Simulation summary

tetragonal BaAgZnSb2 in I-4m2 by r²SCAN+rVV10 => avg. Im ε_inter for λ from 800 to 2500 nm 12
rhombohedral Cr3Fe2Si2 in R3m by r2SCAN => avg. Im ε_inter for λ from 800 to 2500 nm 24
hexagonal La3AuAl3Ge2 in P-62m by r2SCAN => avg. Im ε_inter for λ from 800 to 2500 nm 31
monoclinic Pd2Ag3Au4 in C2/m by r2SCAN => avg. Im ε_inter for λ from 800 to 2500 nm 19